Simulation summary

When MgHfO$_{3}$ (space group R3c) is calculated with hybrid DFT (HSE06), the E$_{form}$ is -3.27 eV/atom. We ran DFT (r2SCAN) on GdBeAlO$_{4}$ (space group Pnma) and found that its density is 6.20 g/cm^3, its energy above the convex hull of competing phases is 156 meV per atom and its cohesive energy per atom is 6.51 eV/atom. When Ba$_{7}$Ca$_{8}$Ni(O$_{2}$)$_{16}$ (space group P1) is calculated with PBE0, the theoretical energy gap is 4.48 eV. We ran DFT (r2SCAN) on CaAcMgPI$_{4}$ (space group P3m1) and found that its E$_{form}$ is -1.56 eV/atom.